[PBEsol on r²SCAN geometries] barium interstitial in hydrogenated SiCN glass, 39 at.% hydrogen, defect charge +2, E_F at mid-gap, mean over cells (lowest-energy site in each) (remark: not checked against measurements; the glass is a bond-switching model; the glass settled further in some cells): solution energy with respect to elemental bulk Ba = -0.30 eV, solution energy referenced to the isolated Ba atom = -2.42 eV
[r²SCAN] amorphous InGaZnO_x (In/Ga/Zn molar ratio 2/1/2), O atom (bonded to 3 In; 3.74 Å from the defect) at an O vacancy (charge +2; the missing O was bonded to 2 In and 2 Zn; nearest metals Zn at 1.8 Å, In at 2.3 Å, Zn at 2.9 Å, In at 2.9 Å and Zn at 3.2 Å) (remark: such values missed their lab check; a learned potential made the glass): oxygen-17 quadrupolar coupling C_Q = 5.47 MHz, electric-field-gradient (EFG) asymmetry η = 0.65
[detailed balance with unit sticking on r²SCAN+rVV10//rev-vdW-DF2] CH3CH(CH3)NH2 on the Al/Ni-terminated (110) surface of NiAl (remark: the same calculation in rev-vdW-DF2 missed its lab check on binding energies): base-10 logarithm of the desorption rate constant in s⁻¹ at 200 °C = 4.4, base-10 logarithm of the desorption rate constant in s⁻¹ at 300 °C = 6.5, base-10 logarithm of the desorption rate constant in s⁻¹ at 400 °C = 8.0
[HSE06 on r²SCAN geometries] amorphous In-Ga-Zn oxide (In:Ga:Zn = 1:1:2), O atom (neighbours Ga at 1.87 Å (which has 4 O), Zn at 1.94 Å (4 O), In at 2.07 Å (3 O); 3.43 Å from the defect) at an O vacancy (charge +1; the missing O was bonded to 1 In, 1 Ga and 2 Zn; nearest metals In at 1.6 Å, Zn at 2.3 Å, Zn at 2.5 Å, Ga at 2.7 Å and Zn at 3.5 Å) (remark: not checked against measurements; a learned potential made the glass; this form is never the stable one in HSE06): one-third of the trace of the ¹⁷O hyperfine tensor = -27.9 MHz, smallest-magnitude principal component of the oxygen-17 hyperfine interaction = -15.1 MHz, intermediate-magnitude principal value of the ¹⁷O hyperfine tensor = -15.4 MHz, largest-magnitude principal value of the ¹⁷O hyperfine tensor = -53.2 MHz
[scalar-relativistic r²SCAN] pair of neutral Si and Ge atoms in vacuum, lowest-lying state found, taken as positive with the positive pole at Ge: dipole moment μ at an interatomic distance of 1.1 Å = -0.07 D, dipole moment μ at an interatomic distance of 1.2 Å = -0.06 D, dipole moment μ at an interatomic distance of 1.3 Å = -0.05 D, dipole moment μ at an interatomic distance of 1.4 Å = -0.03 D, dipole moment μ at an interatomic distance of 1.5 Å = -0.03 D, dipole moment μ at an interatomic distance of 1.6 Å = -0.02 D
[r²SCAN-D4//ωB97X-D3(BJ)] gas-phase ion-pair dissociation e⁻ + SnCl(OH)3 → Sn(OH)3⁺ + Cl⁻ + e⁻ (remark: not checked against measurements): thermodynamic threshold energy at 0 K = 8.22 eV
[RPBE ΔSCF on r²SCAN+rVV10 geometries] Ru(0001) fully covered with fcc-site H, N atom (in C8H25N4Ti, which has no bond to the surface; bonded to H, 2 C and Ti) of reacted Ti(NMe2)4 (turned into C8H25N4Ti (with H from the slab, with no bond to the surface)), adsorbed at a surface density of 0.99 × 10¹⁴ per cm² (remark: not checked against measurements; other products may be lower; the hole is probably overscreened in this small cell; a charge-transfer final state, so the main line may lie higher): N 1s core-level shift (CLS) from N bonded to 2 C and one Ti in an isolated TDMAT molecule, referred to the vacuum level by adding the adsorbate-free slab's work function = 2.87 eV
[r²SCAN] S at the Σ7 (321)[-111] symmetric tilt grain boundary in fcc Ir, most stable interstitial site, one solute atom per 0.83 nm² (remark: this method missed its lab check): energy change on moving the solute from a substitutional site in bulk Ir to the segregation site = -0.92 eV
[PBEsol] Mo_3/graphene, not reacted with the substrate (remark: the same calculation in r2SCAN+rVV10 missed its lab check): energy of the heaped or upright form less the flat-lying form = -0.37 eV
[r²SCAN] V2N (P-31m), interstitial Cu (remark: not checked against measurements): Cu defect formation energy (reference: elemental bulk Cu) = 4.81 eV
[rev-vdW-DF2 on r²SCAN+rVV10 geometries] silicon-rich a-SiN:H ([H] = 13 at.%, cell composition Si52N56H16), reaction Si-H + HF → Si-F + H2 of one molecule with one Si-H bond, one site selected for low TS energy, d(Si–H) = 1.47 Å, attacked Si with 1 H and 3 N neighbors, leaving H with 1 Si (remark: not checked against measurements; the glass is a bond-switching model): energy of the molecular precursor state relative to the gas-phase molecule plus the empty glass = 0.93 eV
[PBEsol on r²SCAN geometries] tantalum (Im-3m), cobalt diffusion via vacancies, replacing tantalum, with a tantalum-site vacancy as its partner (remark: not checked against measurements): barrier to long-range 3D migration = 1.57 eV, highest transition-state energy among the impurity hops, referenced to the ground-state impurity–vacancy complex = 1.57 eV, vacancy–solute binding energy, positive for attraction = 0.39 eV
[LAK] Co2CaSi2 (I4/mmm) (remark: not checked against measurements): A_FS (sum of spin-up and spin-down) = 18.7 Å⁻², average Fermi velocity = 5.84 ×10⁵ m/s, g(E_F), electronic density of states per atom at the Fermi level = 0.301 states/(eV atom)
[HSE06] zinc-blende Si0.5Ge0.5, silicon–germanium divacancy (VSi–VGe), an ordered alloy, charge +1, spin 1/2, about Cs symmetry, nucleus: Si with 3 Ge at 2.42 to 2.54 Å, 3.65 Å from the atom with the most spin, mean of 2 alike (remark: the isotropic part lacks core polarization): ²⁹Si Fermi contact term = -31.8 MHz, anisotropic HF interaction constant b for ²⁹Si (defined by A∥ = a + 2b) = -1.72 MHz
[r²SCAN] amorphous InGaZnO4 of low density (4.75 g/cm³), O atom (neighbours Zn at 1.95 Å (which has 3 O), Zn at 2.09 Å (3 O), In at 2.15 Å (5 O), In at 2.18 Å (5 O); 2.77 Å from the defect) at an O vacancy holding one H (charge -1; as H on metal; the missing O was bonded to 1 In and 3 Zn; nearest metals Zn at 1.7 Å, In at 2.0 Å, Zn at 2.3 Å, Zn at 3.1 Å and Zn at 3.2 Å) (remark: such values missed their lab check; a learned potential made the glass; it may ionize in a larger cell; metals trap two of the electrons, and in HSE06 such forms are almost never as stable as charge +1; the sign means little, as η is near 1): oxygen-17 quadrupolar coupling C_Q = -2.03 MHz, electric-field-gradient (EFG) asymmetry η = 0.97
[RPBE on rescaled r²SCAN geometries] CuAl2 (I4/mcm), H-O pair (interstitial H and interstitial O), θ phase structure, 96-site supercell (remark: not checked against measurements): binding energy E_b in the most energetically favorable arrangement identified (positive values indicate attraction) = 0.051 eV
[r²SCAN+rVV10] methylated silica glass (SiCOH) with three Si atoms for every two methyl groups (simulation cell Si27C18O45H54), reaction Si-O + H2S → Si-SH + H-O of one molecule with one Si-O bond, for a single Si–O bond of 1.63 Å chosen as representative, the attacked Si having 3 O and 1 C nearest neighbours and the leaving O having 2 Si subtending 148°, molecule adjacent prior to reaction (remark: the glass is a bond-switching model): r(Si_attacked–O_leaving) = 1.63 Å, distance of the molecule's sulfur atom from the attacked silicon atom = 3.73 Å, separation of the migrating hydrogen from the molecule-derived sulfur = 1.34 Å, r(leaving O···transferred H) = 2.50 Å
[r²SCAN+rVV10] bare Mo(110), reaction MoO2Br2 → MoBr* + O* + O* + Br* (in which further bonds part too), 1.12 nm² cell (remark: not checked against measurements; other bonds change too): annealed-surface reaction energy, separated reactants to adsorbed products = -6.62 eV
[HSE06 ΔSCF on r²SCAN geometries] amorphous In-Ga-Zn oxide (In:Ga:Zn = 5:1:3), O atom (of a hydroxyl; neighbours Zn at 2.03 Å (which has 3 O), In at 2.18 Å (5 O), In at 2.36 Å (6 O); H at 1.002 Å; 1.0 Å from the defect) at interstitial H (charge -1; as a hydroxyl; nearest metals Zn at 2.4 Å, In at 2.6 Å, Zn at 2.6 Å, In at 2.7 Å and Zn at 2.9 Å) (remark: a learned potential made the glass; it may ionize in a larger cell; metals trap two of the electrons, and in HSE06 such forms are almost never as stable as charge +1; includes a lasting rearrangement of the glass; without the cell's charged background, about 0.2 eV higher per unit of positive charge): O 1s core-level shift (CLS) from the mean O binding energy in the pristine film = 0.87 eV
[r²SCAN] In-substituted SiGe (F-43m, 0.926% In occupancy on the Ge site, 2.2×10²⁰ cm⁻³), neutral dopants arranged periodically in an ordered alloy, fixed undoped r2SCAN cell, without spin-orbit interaction (remark: not checked against measurements): E_c(L) − E_CBM in the undoped host = 0.421 eV, shift of the L-point conduction band valley relative to E_C after doping = 0.003 eV
[rev-vdW-DF2//r²SCAN+rVV10] initially bare TiN(100) after substitution of 5.6 N/nm² by O, reaction N(surface) + 1/2 O2(g) → O(surface) + 1/2 N2(g), 0.71 nm² supercell (remark: not checked against measurements): mean reaction energy between zero coverage and this coverage = -2.01 eV
[LDA] Ce-doped tetragonal HfO2 (P42/nmc) with 12.5% of the cation sites substituted, +2% biaxial strain relative to the polar phase's (001) plane, lowest-energy orientation for this phase, one Hf28Ce4O64 SQS cell (remark: not checked against measurements; the tetragonal cell is distorted, and is tetragonal only on average): direction-averaged optical permittivity = 5.25
[rev-vdW-DF2//r²SCAN+rVV10] Br adsorbed on clean Al(110), coverage 17.8 nm⁻², removal of one surface atom as AlBr3(g), 0.90 nm² supercell (remark: not checked against measurements; a rebuilt layer, which a real surface needn't reach; an upper bound): energy required for removal at the least strongly held site found, any ligands being taken from the surface = -0.81 eV
[scalar-relativistic CCSD(T)] pair of neutral Cd and Os atoms in vacuum, lowest-energy state found, with respect to the isolated atoms (remark: not checked against measurements): interaction energy at a separation of 0.9 Å = 442.9 eV, interaction energy at a separation of 1 Å = 276.1 eV